DFT results

fluorinated (111) face of bixbyite-structured Y2O3 carrying 3.1 bridging fluorine atoms per square nanometer, surface Y atom (bonded to 4 O and 2 F; 1.0 Å below the surface's top heavy atom; one of 3 alike) by r2SCAN ΔSCF on r2SCAN+rVV10 geometries (remark: its lab check passed, but had no case like this; less sure for a transition metal in a compound) → Y 3d5/2 relative binding energy (substrate line set to zero) 0.75 eV, initial-state Y 3d5/2 chemical shift referenced to the substrate signal 0.58 eV, final-state relaxation term in BE(Y 3d5/2) − BE(substrate Y 3d5/2) 0.17 eV